Task: estimate the HSE06 at r2SCAN's lattice result for interstitial O adjacent to B substituting for Si in 4H-SiC (4H, q = 0, point group C1 (approximately Cs)).
Answer: length of the defect's O-B bond 1.372 Å